When a (0001)-oriented C₃N₂Zr₅ surface (R-3m, no. 166) (terminated by a half layer of N over Zr, C and Zr) is calculated with r2SCAN, the mean E_surf is 2.82 J/m2 and the tensile surface stress averaged over both faces and all in-plane directions is -2.1 N/m.
When a (211)-oriented Mg₃P₂ surface (Ia-3, no. 206) (terminated by a half layer of Mg₂P₂ over MgP) is calculated with r2SCAN, the mean E_surf is 1.06 J/m2, the occupied surface-state energy relative to the VBM is 0.94 eV, the energy of the lowest unoccupied surface state below the CBM is 0.31 eV and the tensile surface stress averaged over both faces and all in-plane directions is -0.1 N/m.
We ran r2SCAN on a (100)-oriented MoNb₃O₈ surface (Cm, no. 8) (terminated by O over Nb and, on the other side, terminated by O over NbO) and found that its mean E_surf is 0.96 J/m2 and its tensile surface stress averaged over both faces and all in-plane directions is 0.4 N/m.
We ran r2SCAN on the (001) surface of Cu2VO3(PO4) (Cm) (ending in half a plane of Cu over 2 O and, on the other side, ending in half a plane of Cu over 3 O) and found that its mean E_surf is 0.58 J/m2 and its tensile surface stress averaged over both faces and all in-plane directions is -0.9 N/m.
We ran r2SCAN on a (110)-oriented Ba₃Bi₄O₁₂ surface (Im-3m, no. 229) (terminated by BaBi₂O₂ over 4 O and, on the other side, terminated by 4 O over O) and found that its mean E_surf is 1.24 J/m2 and its tensile surface stress averaged over both faces and all in-plane directions is -0.1 N/m.
We ran r2SCAN on a (0001)-oriented CNb₂Sn MAX phase surface (P6₃/mmc, no. 194) (terminated by Sn over Nb and, on the other side, terminated by Nb over C) and found that its mean E_surf is 1.79 J/m2 and its tensile surface stress averaged over both faces and all in-plane directions is 3.4 N/m.
When a (111)-oriented PtSiSr surface (P2₁3, no. 198) (terminated by Pt over 3 Si and, on the other side, terminated by Sr over Si) is calculated with r2SCAN, the mean E_surf is 1.25 J/m2 and the tensile surface stress averaged over both faces and all in-plane directions is 0.1 N/m.
We ran r2SCAN on the (001) surface of MnV5O12 (C2) (ending in O over O and O and, on the other side, ending in O over MnV2O2) and found that its mean E_surf is 1.05 J/m2 and its tensile surface stress averaged over both faces and all in-plane directions is 0.6 N/m.
When a (0001)-oriented AsMnRu surface (P-62m, no. 189) (terminated by Ru₃As₂ over Mn₃As and, on the other side, terminated by Mn₃As over Ru₃As₂) is calculated with r2SCAN, the mean E_surf is 1.64 J/m2 and the tensile surface stress averaged over both faces and all in-plane directions is -0.7 N/m.
We ran r2SCAN on a (111)-oriented Al₃Zr₂ surface (Fdd2, no. 43) (terminated by Al over Al and Zr and, on the other side, terminated by ZrAl over Zr) and found that its mean E_surf is 1.95 J/m2 and its tensile surface stress averaged over both faces and all in-plane directions is 1.6 N/m.
When a (100)-oriented Co₂In₅Zr₄ surface (P2/m, no. 10) (terminated by In over In and In and, on the other side, terminated by Zr over Zr and In) is calculated with r2SCAN, the mean E_surf is 1.29 J/m2 and the tensile surface stress averaged over both faces and all in-plane directions is 1.2 N/m.
When the (110) surface of Mg3CdS4 (P-43m) (ending in MgCdS2 over Mg2S2 and, on the other side, ending in Mg2S2 over MgCdS2) is calculated with r2SCAN, the mean E_surf is 0.62 J/m2, the occupied surface-state energy relative to the VBM is 0.23 eV and the tensile surface stress averaged over both faces and all in-plane directions is 0.0 N/m.
We ran r2SCAN on a (0001)-oriented Ca₂MnPt₃ surface (R-3m, no. 166) (terminated by Mn over Ca and, on the other side, terminated by Ca over 3 Pt) and found that its mean E_surf is 1.30 J/m2 and its tensile surface stress averaged over both faces and all in-plane directions is 2.0 N/m.
When a (100)-oriented AuIn₄PdSr₂ surface (Amm2, no. 38) (terminated by In over In and SrPd and, on the other side, terminated by SrAu over In) is calculated with r2SCAN, the mean E_surf is 0.90 J/m2 and the tensile surface stress averaged over both faces and all in-plane directions is 0.3 N/m.
We ran r2SCAN on the (001) surface of MgCdGe2P4 (I-4) (ending in half a plane of P over CdGe and, on the other side, ending in half a plane of P over MgGe) and found that its mean E_surf is 0.89 J/m2, its occupied surface-state energy relative to the VBM is 0.43 eV, its energy of the lowest unoccupied surface state below the CBM is 0.73 eV and its tensile surface stress averaged over both faces and all in-plane directions is 1.3 N/m.
When a (0001)-oriented IrMg₃ surface (P6₃cm, no. 185) (terminated by 3 Mg over Mg and, on the other side, terminated by 3 Mg over 2 Mg) is calculated with r2SCAN, the mean E_surf is 1.01 J/m2 and the tensile surface stress averaged over both faces and all in-plane directions is 1.8 N/m.
When the (001) surface of Be2SnGeP4 (I-4) (ending in half a plane of BeSn over 2 P) is calculated with r2SCAN, the mean E_surf is 1.15 J/m2, the energy of the lowest unoccupied surface state below the CBM is 0.33 eV and the tensile surface stress averaged over both faces and all in-plane directions is 1.9 N/m.
We ran r2SCAN+rVV10 on a (103)-oriented AsCuIn₂Se₂ surface (I-4m2, no. 119) (terminated by Se over As, Se and CuIn₂ and, on the other side, terminated by CuIn₂ over Se) and found that its mean E_surf is 0.83 J/m2 and its tensile surface stress averaged over both faces and all in-plane directions is 0.8 N/m.
When a (0001)-oriented Bi₂FeTb₆ surface (P-62m, no. 189) (terminated by Tb₃Fe over Tb₃Bi₂ and, on the other side, terminated by Tb₃Bi₂ over Tb₃Fe) is calculated with r2SCAN+rVV10, the mean E_surf is 1.24 J/m2 and the tensile surface stress averaged over both faces and all in-plane directions is 1.1 N/m.
We ran r2SCAN on the (111) surface of ScPdPtGa (F-43m) (ending in half a plane of Pd over Sc and, on the other side, ending in half a plane of Pd over Ga) and found that its mean E_surf is 1.40 J/m2 and its tensile surface stress averaged over both faces and all in-plane directions is 1.8 N/m.
We ran r2SCAN on a (130)-oriented Ga₃LaSr surface (Cmcm, no. 63) (terminated by Ga over Ga and Sr and, on the other side, terminated by Sr over La) and found that its mean E_surf is 1.02 J/m2 and its tensile surface stress averaged over both faces and all in-plane directions is 0.4 N/m.
When a (01-5)-oriented AlCu₄In₃Se₈ surface (P1, no. 1) (terminated by 2 Se over Cu₄In₃AlSe₆ and, on the other side, terminated by Cu₄In₃AlSe₆ over 2 Se) is calculated with r2SCAN, the mean E_surf is 0.47 J/m2 and the tensile surface stress averaged over both faces and all in-plane directions is 0.4 N/m.
When a (0001)-oriented Au₆In₄Sr surface (P-6, no. 174) (terminated by SrAu₃In over Au₃In₃ and, on the other side, terminated by Au₃In₃ over SrAu₃In) is calculated with r2SCAN, the mean E_surf is 0.76 J/m2 and the tensile surface stress averaged over both faces and all in-plane directions is 1.5 N/m.
When the (11-20) surface of Y6RhSb2 (P-62m) (ending in Y over 2 Y and, on the other side, ending in 2 Y over RhSb2) is calculated with r2SCAN+rVV10, the mean E_surf is 1.13 J/m2 and the tensile surface stress averaged over both faces and all in-plane directions is 1.1 N/m.
When the (10-10) surface of CoSn (P6/mmm) (ending in CoSn over Sn and, on the other side, ending in Sn over 2 Co) is calculated with r2SCAN, the mean E_surf is 1.26 J/m2 and the tensile surface stress averaged over both faces and all in-plane directions is 0.9 N/m.
We ran r2SCAN on a (111)-oriented inverse Heusler Fe₂GaNi surface (terminated by a half layer of Fe over Ga and, on the other side, terminated by a half layer of Fe over Fe and Ni) and found that its mean E_surf is 2.17 J/m2 and its tensile surface stress averaged over both faces and all in-plane directions is 1.9 N/m.
We ran r2SCAN on a (101)-oriented AuCaSi surface (Imm2, no. 44) (terminated by Ca over 2 Si and, on the other side, terminated by Ca over 2 Au) and found that its mean E_surf is 1.20 J/m2 and its tensile surface stress averaged over both faces and all in-plane directions is 0.5 N/m.
We ran r2SCAN on a (103)-oriented GeInMg₂Sr surface (I4mm, no. 107) (terminated by Mg over Ge and, on the other side, terminated by Mg over In) and found that its mean E_surf is 0.72 J/m2 and its tensile surface stress averaged over both faces and all in-plane directions is 0.9 N/m.
When a (010)-oriented NiP₃Si₃ surface (P2₁, no. 4) (terminated by a half layer of Si over P and, on the other side, terminated by a half layer of Si over Si and 2 Si) is calculated with r2SCAN, the mean E_surf is 0.74 J/m2 and the tensile surface stress averaged over both faces and all in-plane directions is 0.7 N/m.
We ran r2SCAN on a (001)-oriented D022 Pd₃Ta surface (I4/mmm, no. 139) (terminated by TaPd over 2 Pd and, on the other side, terminated by 2 Pd over TaPd) and found that its mean E_surf is 2.30 J/m2 and its tensile surface stress averaged over both faces and all in-plane directions is 2.1 N/m.
When a (101)-oriented GePtU surface (Imm2, no. 44) (terminated by a half layer of Pt over U and, on the other side, terminated by a half layer of Pt over 2 Ge) is calculated with r2SCAN, the mean E_surf is 1.62 J/m2 and the tensile surface stress averaged over both faces and all in-plane directions is 0.8 N/m.
We ran r2SCAN on a (0001)-oriented NiPY surface (P6₃/mmc, no. 194) (terminated by Y over NiP and, on the other side, terminated by NiP over Y) and found that its mean E_surf is 1.90 J/m2 and its tensile surface stress averaged over both faces and all in-plane directions is 1.5 N/m.